First-principles data

Task: estimate the HSE06 result for a neutral vacant silver site in AgCuAl3 (space group I4mm) (relative to the pure elements, supercell of 45 atoms) (remark: doubtful: it includes the strain energy of another functional's geometry).
Answer: energy of formation 0.30 eV

Q: What does PBEsol give for neutral zirconium on the hafnium site in HfZrInAl (space group P4mm) (relative to the pure elements, supercell of 32 atoms)?
A: The energy of formation is -0.26 eV.

Task: estimate the optB88-vdW result for a neutral vacant iodine site in Mn2Cl2BrI (space group Cm) (relative to the pure elements, supercell of 24 atoms) (remark: doubtful: it includes the strain energy of another functional's geometry).
Answer: energy of formation 3.04 eV

Q: What does SOGGA give for a neutral vacant calcium site (site 2 of 3) in Ca5VO6 (space group C2/m) (relative to the pure elements, supercell of 36 atoms) (remark: not the ground state; doubtful: it includes the strain energy of another functional's geometry)?
A: The energy of formation is 2.22 eV.

Q: What does MACE-MPA-0+D3(BJ) (machine-learned potential) give for a neutral Ba vacancy in Ba2SrIn2As4 (space group P-1) (36-atom cell, from the pure elements)?
A: The energy of formation is 3.49 eV.

Task: estimate the OFR2 result for neutral titanium on the gold site (site 2 of 5) in TiAu9 (space group C2/m) (supercell of 30 atoms, under gold-rich conditions) (remark: doubtful: it includes the strain energy of another functional's geometry).
Answer: energy of formation 0.03 eV

Task: estimate the MACE-MPA-0 (machine-learned potential) result for neutral manganese on the magnesium site (next to 2 Ga and 10 Mg) in Mg14MnGa (space group P-6m2) (relative to the pure elements, supercell of 48 atoms).
Answer: energy of formation 0.64 eV

Q: What does HSE06 give for a neutral vacant selenium site (site 2 of 4) in Pb6SnSe4Te3 (space group Cm) (relative to the pure elements, supercell of 42 atoms) (remark: doubtful: it includes the strain energy of another functional's geometry)?
A: The energy of formation is 2.31 eV.

Task: estimate the r2SCAN+rVV10 result for a neutral vacant molybdenum site in MoSeTe (space group P63mc) (relative to the pure elements, supercell of 24 atoms).
Answer: energy of formation 4.02 eV

Q: What does LDA give for neutral silver on the zinc site in Ag9Zn2Al (space group P4/mmm) (relative to the pure elements, supercell of 24 atoms) (remark: doubtful: it includes the strain energy of another functional's geometry)?
A: The energy of formation is 0.03 eV.

Task: estimate the PET-OMat-S (machine-learned potential) result for a neutral Na interstitial in Cs2NaTlF6 (space group Fm-3m) (40-atom cell, from the pure elements).
Answer: energy of formation -1.25 eV

Task: estimate the rMS-RPBEl result for a neutral Ir vacancy (next to 8 Ir and 4 Pt) in FeIr6Pt (space group P4/mmm) (32-atom cell, from the pure elements) (remark: doubtful: it includes the strain energy of another functional's geometry).
Answer: energy of formation 1.30 eV

Task: estimate the PBEsol result for a neutral Sb vacancy (3-fold site) in Sr2Mg2Sb3 (space group P-1) (28-atom cell, from the pure elements).
Answer: energy of formation 2.71 eV

Task: estimate the r2SCAN result for a neutral vacant aluminum site (site 5 of 7) in Al7P5As2 (space group R3m) (relative to the pure elements, supercell of 56 atoms).
Answer: energy of formation 5.30 eV

Task: estimate the r2SCAN result for a neutral vacant zinc site in Cd3ZnSe3Te (space group Pmm2) (relative to the pure elements, supercell of 32 atoms).
Answer: energy of formation 3.06 eV

Q: What does HSE06 give for a neutral H interstitial in ZrCu2Sn (space group P63/mmc) (32-atom cell, from the pure elements) (remark: doubtful: it includes the strain energy of another functional's geometry)?
A: The energy of formation is 0.79 eV.

Task: estimate the MACE-MPA-0 (machine-learned potential) result for a neutral vacant tantalum site (6-fold site) in Ba2Ta5O9 (space group P4/mmm) (relative to the pure elements, supercell of 32 atoms).
Answer: energy of formation 2.47 eV

Task: estimate the HSE06 result for a neutral vacant palladium site in ScPd (space group Pm-3m) (supercell of 32 atoms, under scandium-rich conditions) (remark: doubtful: it includes the strain energy of another functional's geometry).
Answer: energy of formation 0.29 eV

Task: estimate the PBEsol result for a neutral vacant molybdenum site (site 1 of 2) in Nb2Mo3N5 (space group P-6m2) (relative to the pure elements, supercell of 40 atoms).
Answer: energy of formation 0.39 eV

Q: What does LDA give for a neutral vacant titanium site in a sheet of TiGeTe4 (relative to the pure elements, supercell of 36 atoms) (remark: doubtful: it includes the strain energy of another functional's geometry)?
A: The energy of formation is 3.62 eV.

Task: estimate the r2SCAN result for a neutral Pd-on-Sc antisite in Sc3Rh2PdGa3 (space group P31m) (27-atom cell, from the pure elements).
Answer: energy of formation 1.29 eV

Task: estimate the optB86b-vdW result for neutral copper at an interstitial site in CrAs2 (space group Pnn2) (supercell of 36 atoms, under arsenic-rich conditions) (remark: doubtful: it includes the strain energy of another functional's geometry).
Answer: energy of formation 1.52 eV

Task: estimate the PET-OMat-S (machine-learned potential) result for a neutral vacant aluminum site in HAlSO5 (space group C2/c) (relative to the pure elements, supercell of 32 atoms).
Answer: energy of formation 12.68 eV

Q: What does r2SCAN+rVV10 give for a neutral vacant tantalum site (next to 8 Fe) in Ta4CrFe3 (space group P4/mmm) (relative to the pure elements, supercell of 32 atoms)?
A: The energy of formation is 4.09 eV.